Simulation summary

At the DFT-r2SCAN level, triclinic silver fluoride Ag₂F₅ (P1̄, no. 2) shows a magnetic moment per atom of 0.0 μ_B/atom.
According to DFT-r2SCAN, orthorhombic barium nickel copper nitride Ba₂Ni₂CuN₂ (Cmce, no. 64) has a magnetic moment per atom of 0.0 μ_B/atom.
At the r2SCAN+U+rVV10 level, rhombohedral cesium yttrium manganese chloride Cs₂YMn₃Cl₁₂ (R3̄m, no. 166) shows a magnetic moment per atom of 0.8 μ_B/atom.
At the r2SCAN+U level, monoclinic gold indium plutonium oxide AuIn₂PuO₈ (C2/m, no. 12) shows a magnetic moment per atom of 0.0 μ_B/atom.